{"formula": "K2 Pd1 Te2", "sg": "Cmc21", "xc": "PBEsol", "direction-averaged hole mass m_h (harmonic mean) [m_e]": 1.431, "G_H [GPa]": 6.65, "modulus of elasticity (Hill average) [GPa]": 18.23, "maximum zone-centre vibrational frequency of the computational cell [cm-1]": 205.3, "polycrystalline Poisson's ratio ν (Hill average)": 0.370, "polycrystalline P-wave velocity [km/s]": 2.689}
{"formula": "Cu15 In4", "sg": "P4/mmm", "xc": "HSE06", "density of electronic states g(E) within roughly 0.4 eV on either side of the Fermi level [states/eV per atom]": 0.250}
{"formula": "Au8 Cu1", "sg": "I4/mmm", "case": "(001) facet, film thickness 7.9 Å", "xc": "HSE06", "remark": "doubtful: it includes the strain energy of another functional's geometry", "surface formation energy [J m-2]": 1.02}
{"formula": "TaRhCoZn", "sg": "F-43m", "xc": "BLYP", "magnetic moment [μB per atom]": 0.17}
{"formula": "Ir1 Si1 Ta1", "sg": "Pnma", "case": "Hf_Ta, 25% Hf doping", "xc": "r2SCAN+SOC", "density of electronic states g(E) within roughly 0.4 eV on either side of the Fermi level [states/eV per atom]": 0.365}
{"formula": "SrCa2YSe4", "sg": "P2/m", "case": "neutral Ca vacancy (site 2 of 2), 32-atom cell, from the pure elements", "xc": "MS0", "remark": "doubtful: it includes the strain energy of another functional's geometry", "ΔE_f [eV]": 1.60}
{"formula": "MgSnO2", "sg": "Ama2", "xc": "HSE06", "enthalpy of formation [eV/atom]": -1.78}
{"formula": "As1 Fe1 Ti1", "sg": "P-62m", "xc": "PBEsol", "lattice parameter a [Å]": 6.087, "cell length c [Å]": 3.667, "theoretical density [g/cm3]": 7.564, "mean nearest-neighbour distance [Å]": 2.424, "mean nearest-neighbour (NN) distance of titanium for a coordination number of 15 [Å]": 2.838}
{"formula": "Al3 Au1 Y4", "sg": "P4/mmm", "xc": "r2SCAN+SOC", "remark": "doubtful: it includes the strain energy of another functional's geometry", "enthalpy of formation [eV/atom]": -0.57}
{"formula": "As1 Ca2 I1", "sg": "P3m1", "case": "Sn_As, 11.1% Sn doping", "xc": "r²SCAN", "lattice parameter a [Å]": 4.506, "cell length c [Å]": 8.022, "average of the 6 shortest interatomic distances from the doping site [Å]": 3.116, "atomic volume change ΔΩ/Ω_0 [%]": 2.091}
{"formula": "Ge2 Mn2 Y1", "sg": "I4/mmm", "case": "Y_i⁰, pure-element reservoirs, 25-atom supercell", "xc": "mBEEF", "remark": "doubtful: it includes the strain energy of another functional's geometry", "ΔE_f [eV]": 4.55}
{"formula": "Al3 As2 Ga3 Sb4", "sg": "Pm", "xc": "PBEsol+D3(BJ)", "theoretical HOMO-LUMO gap [eV]": 0.186}
{"formula": "Mo2 Nb1 S10 W2", "sg": "Cm", "case": "free-standing 2D crystal, 2 layers thick", "xc": "LDA", "WF [eV]": 6.11}
{"formula": "Ni1 Ru4 Y5", "sg": "P4/mmm", "case": "(101) facet, film thickness 9.9 Å", "xc": "r²SCAN", "WF [eV]": 3.25}
{"formula": "ordered Sn0.25Si0.75", "sg": "Pm", "xc": "r²SCAN", "lattice parameter a [Å]": 7.036, "lattice parameter b [Å]": 4.004, "cell length c [Å]": 9.924}
{"formula": "SnGe4Se4Te", "sg": "Cm", "case": "neutral Te interstitial, 30-atom cell", "xc": "HSE06", "theoretical HOMO-LUMO gap [eV]": 0.135}